crystal, symmetry, theory, result
AmSb3O9, Cmcm, r2SCAN, "sizes of spin moments (with spin-orbit coupling, Am) 5.34 μB; net spin moment (with spin-orbit coupling) 5.86 μB per formula unit"
Na2PuS3, C2/m, r2SCAN, "sizes of spin moments (with spin-orbit coupling, Pu) 3.83 μB; net spin moment (with spin-orbit coupling) 3.86 μB per formula unit"
YbCuAs2, P4/nmm, r2SCAN, "sizes of spin moments (with spin-orbit coupling, Yb) 0.13 μB"
Tl5CmS4, C2/m, r²SCAN+rVV10, "sizes of spin moments (with spin-orbit coupling, Cm) 6.51 μB"
K2FeIO6, Fm-3m, r2SCAN, "sizes of spin moments (with spin-orbit coupling, Fe) 3.86 μB"
CsKNp2O7, P4/mmm, r²SCAN+U, "sizes of spin moments (with spin-orbit coupling, Np) 0.93 μB"
Ra4YMn3O12, R-3m, r²SCAN+U, "sizes of spin moments (with spin-orbit coupling, Mn) 2.49 μB; net spin moment (with spin-orbit coupling) 8.02 μB per formula unit"
Zr2Co3Pt3, Pmmm, r2SCAN, "sizes of spin moments (with spin-orbit coupling, Zr) 0.24 μB; net spin moment (with spin-orbit coupling) 2.76 μB per formula unit"